Simulation summary

compound & space group & system & theory & remark & result & expt. \\
\hline
BaPt$_{4}$In$_{6}$ & P-6m2 & Al-on-In substitution (AlIn) (12-fold site), on 1 of 18 sublattice sites & optB88-vdW & - & N(E) within ~0.4 eV of E$_{F}$ 0.359 states/eV per atom & - \\
Ti$_{3}$Mo$_{2}$Al & P4/mmm & (101) face, t$_{film}$ = 12.1 Å & LDA & - & N(E) within ~0.2 eV of E$_{F}$ 1.091 states/eV per atom & - \\
Cs2CrHg2Br4 & I4/mmm & Cd substituting for Hg, 1 in 8 & TASK & - & net spin magnetic moment per cell 16 μ_B; maximum spin magnetic moment on a single atom 3.923 μ_B & - \\
Sr5Ga5Bi & P-6m2 & In substituting for Bi, 1 in 4 & HSE06 & - & substitution energy E$_{sub}$ 1.25 eV & - \\
NaLi$_{2}$LaP$_{2}$ & P-3m1 & - & HSE12 & - & calculated energy band gap 1.40 eV & - \\
Sr$_{2}$SnO$_{4}$ (strontium orthostannate) & P4$_{2}$/ncm & Ge-on-O substitution (GeO) (site 1 of 3), on 1 of 16 sublattice sites & r2SCAN & - & a-axis length 6.003 Å; cell length c 12.42 Å; mean distance between the dopant and its 2 nearest neighbours 2.576 Å; relative change in volume per atom 7.301 % & - \\
PtZn3 & Pm-3m & Cu substituting for Pt, 1 in 8 & r2SCAN & - & N(E) within ~0.4 eV of E$_{F}$ 0.275 states/eV per atom & - \\
Ca$_{2}$PtAu & P4/mmm & In-on-Au substitution (InAu), on 1 of 8 sublattice sites & r2SCAN+SOC & doubtful: it includes the strain energy of another functional's geometry & substitution energy E$_{sub}$ 0.82 eV & - \\
ordered CdS$_{0.5}$Se$_{0.5}$ & I4$_{1}$/amd & (110) face, t$_{film}$ = 7.8 Å & r2SCAN & - & electron affinity χ 4.75 eV & - \\
TiRh4Al3 & P4/mmm & neutral Ti-on-Al antisite (site 2 of 3), 32-atom cell, from the pure elements & HSE06 & doubtful: it includes the strain energy of another functional's geometry & energy of formation 1.17 eV & - \\
Mg$_{3}$Au$_{2}$Zn$_{4}$ & C2/m & - & PBEsol & - & N(E) within ~0.2 eV of E$_{F}$ 0.312 states/eV per atom & - \\
Mn$_{2}$AuC & R-3m & (11-20) face, t$_{film}$ = 4.3 Å & HSE03 & - & calculated energy band gap 0.00 eV & - \\
BaIr$_{2}$BP & I4mm & C-on-B substitution (CB), on 1 of 5 sublattice sites & vdW-DF-C09 & doubtful: it includes the strain energy of another functional's geometry & substitution energy E$_{sub}$ 1.91 eV & - \\
Mg$_{3}$RuPd$_{2}$InGe$_{2}$ & Amm2 & - & r2SCAN & - & heat of formation -0.43 eV atom⁻¹ & - \\
tetragonal UFe₂Si₂ & I4/mmm & (100) surface, 3.9 Å thin film & PBEsol+SOC & - & work function 4.47 eV & - \\
K$_{3}$Ta$_{2}$NbO$_{9}$ & Cmmm & - & r2SCAN & - & a-axis length 5.646 Å; lattice parameter b 16.94 Å; cell length c 3.992 Å & - \\
BaCuSi$_{2}$O$_{6}$ (Han purple) & I4/mmm & - & PBEsol+SOC & - & maximum spin magnetic moment on a single atom 0.586 μ_B; magnitude of the largest atomic orbital magnetic moment 0.103 μ_B & - \\
Cs3RbAg2Bi2 & Pm & neutral Bi vacancy (site 2 of 2), 32-atom cell, from the pure elements & WC & doubtful: it includes the strain energy of another functional's geometry & energy of formation 2.72 eV & - \\
Sc$_{3}$SiS$_{2}$ & Immm & neutral native S interstitial (S$_{\mathrm{i}}$), calculated in a cell of 30 atoms & WC & - & N(E) within ~0.4 eV of E$_{F}$ 0.362 states/eV per atom & - \\
Ga2Al & P4/mmm & (001) surface, 6.1 Å film & LDA & - & N(E) within ~0.2 eV of E$_{F}$ 0.437 states/eV per atom & - \\
KNaPdSe$_{2}$ & Cmc2$_{1}$ & (110) face, t$_{film}$ = 7.1 Å & HSE06 & - & calculated direct gap E$_{g}$,dir 1.232 eV & - \\
rutile TiO2 & P42/mnm & - & revTPSS & doubtful & average electron effective mass 0.84 m0 & TiO2 (anatase, I41/amd): electron mass = 1 m_e (approximate) \\
ordered In$_{0.375}$Ga$_{0.625}$P$_{0.25}$As$_{0.75}$ & P1 & neutral P vacancy (VP) (site 2 of 2), 32-atom cell, μ$_{i}$ = μ$_{i}$(pure element) & PET-MAD-S 1.6 (machine-learned potential) & - & energy of formation 2.96 eV & - \\
rocksalt scandium monosulfide & Fm-3m & Gd-on-Sc substitution (GdSc), on 1 of 16 sublattice sites & HSE06 & - & N(E) within ~0.4 eV of E$_{F}$ 0.440 states/eV per atom; spin polarization near E$_{F}$ -0.66 %; net spin magnetic moment per cell 6.911 μ_B; maximum spin magnetic moment on a single atom 7.075 μ_B & - \\